First-principles data

tetradymite-type Sb2SeTe2 / PBE+D3(BJ) / lowest optical phonon at the zone centre (negative if imaginary): 49.54 cm⁻¹
TiMoCoAl5 in P4/mmm, +1% uniaxial strain along [100] / SevenNet-l3i5 (machine-learned potential) / volume: 14.8 Å³ per atom
rutile (titania) / PBEsol (remark: without LO-TO splitting) / highest zone-center phonon frequency: 794 cm⁻¹ [experiment: highest zone-centre phonon = 826 cm⁻¹ (rutile, Raman-active B2g mode)]
TiNb4VN6 in Pmm2, no. 25 / PET-OMAD-S (machine-learned potential) / volume: 10.0 Å³ per atom